Calculations on NbMn4Al (space group F-43m) with rSCAN (remark: doubtful: it includes the strain energy of another functional's geometry) yield a formation enthalpy of 0.1 eV/atom.
Calculations on orthorhombic BaCa2S3 (space group No. 71) with PET-OMat-S (machine-learned potential) yield a formation enthalpy of -2.1 eV/atom.
Calculations on LaRh2GeP (space group I4mm) with hybrid DFT (HSE06) yield a formation enthalpy of -1.2 eV/atom.
With hybrid DFT (HSE06), we obtain for orthorhombic Cs2AuF (space group No. 63) a formation enthalpy of -1.4 eV/atom.
Calculations on K3RbBeSb2 (space group R3m) with r²SCAN+D3(BJ) yield a formation enthalpy of -0.5 eV/atom.
Calculations on MgRh3In2 (space group P-3m1) with DFT (r2SCAN) yield a formation enthalpy of -0.6 eV/atom.
With r²SCAN+rVV10, we obtain for trigonal Ru3Rh2Ag (space group No. 156) a formation enthalpy of 0.2 eV/atom.
With hybrid DFT (HSE06), we obtain for monoclinic Sn2Ge4Se2TeS3 (space group No. 8) (remark: doubtful: it relaxed to a cell whose proportions differ from the given one's by over 8%) a formation enthalpy of -0.2 eV/atom.
With TM, we obtain for Ge2C3 (space group I-4m2) a formation enthalpy of 0.6 eV/atom.
Calculations on MgScPtAu (space group F-43m) with PET-MAD-S 1.6 (machine-learned potential) yield a formation enthalpy of -0.9 eV/atom.
With r²SCAN+D3(BJ), we obtain for orthorhombic CdZn4SeTe4 (space group No. 44) (remark: doubtful: it includes the strain energy of another functional's geometry) a formation enthalpy of -0.6 eV/atom.
Calculations on tetragonal AgBSe2 (space group No. 122) with optB88-vdW (remark: doubtful: it includes the strain energy of another functional's geometry) yield a formation enthalpy of -0.1 eV/atom.